DFT results

Q: What does r2SCAN+rVV10 give for trigonal ZrPaI₆ [P3̄1m]?
A: The electron effective mass is 3.10 m_e.